La2TeS2 [P-3m1] was studied in HSE06, where its calculated minimum direct energy gap equals 3.03 eV and its calculated Eg (with SOC) equals 2.50 eV.
tetragonal CrTaMo2O10 [#85] was studied in r2SCAN+U, where its D_calc equals 5.28 g/cm3 and its decomposition energy (negative if stable) equals 82 meV/atom.
orthorhombic Ba3AlO3NHF [#64] was studied in r2SCAN+rVV10, where its calculated Eg equals 3.92 eV.
Within HSE06, monoclinic Ge3MoTe3O2F16 [#5] is found to have a calculated Eg of 2.74 eV.
a tetragonal IrCu2Zn(001) slab [#123] was studied in r2SCAN, where its surface formation energy equals 1.98 J m⁻².
Li4HgCdSn2S8 [P1] was studied in r2SCAN+rVV10, where its volume equals 22.6 A^3/atom.
a hexagonal SmIrIn(0001) slab [#186] was studied in RPBE, where its C adsorption energy (RPBE) equals 2.50 eV.
tetragonal MgHg4SeS4 [#82] was studied in r2SCAN, where its high-frequency dielectric constant ε∞ (r2SCAN) equals 8.21.
Cs2AgVSe4 [Fddd] was studied in r2SCAN+rVV10, where its net magnetic moment μ equals 0.00 μB/atom.
trigonal TlSbTeO6 [#163] was studied in r2SCAN, where its calculated minimum direct energy gap equals 2.52 eV.
cubic ZrVZn4 [#216] was studied in r2SCAN, where its net magnetic moment μ equals 0.47 μB/atom.
Within PBEsol, tetragonal Ti5Pd25Te8 [#87] is found to have an enthalpy of formation of -0.47 eV per atom.